[DFT-r2SCAN] Ta8Tc (I4/mmm): computed band gap = 0.00 eV
[DFT-HSE06] BaPd2F11 (I4/mcm): sizes of the largest moments within atomic spheres (Pd) = 0.21 μB, sizes of the largest moments within atomic spheres (F) = 0.10 μB
[r2SCAN+rVV10] Cs2P (P-1): magnetisation = 0.043 T, spin polarisation at Fermi level = -28 %
[DFT-r2SCAN] SrPd2Au3 (P6/mmm): shear modulus = 44.2 GPa, Young's modulus = 117 GPa, Poisson ratio = 0.33, density = 12.3 g/cm³, hydrostatic bulk modulus = 113 GPa, universal anisotropy index = 0.11
[DFT-r2SCAN] Pd4AlSb (Pnma): mean Bader basin volume (Pd) = 18.2 Å³, mean Bader basin volume (Al) = 5.9 Å³, mean Bader basin volume (Sb) = 18.2 Å³
[r2SCAN+rVV10] Tl2Pu2HfSe6 (C2/m): energy above hull = 28 meV/atom, cohesive energy = 4.59 eV/atom, density = 7.71 g/cm³, formation energy with spin-orbit coupling = -1.366 eV/atom
[r2SCAN+rVV10] La2Co3 (P-3m1): log moment slope with log volume = 0.45, hydrostatic bulk modulus = 57.4 GPa
[r2SCAN+rVV10] NaYSe2 (R-3m): electron density of states mass = 1.4 m_e, effective density of conduction states at 300 K = 3.9e+19 per cm³, distance to the next conduction band = 2.29 eV, hole mass = 0.82 m_e, hole density of states mass = 1.6 m_e, effective density of valence states at 300 K = 4.9e+19 per cm³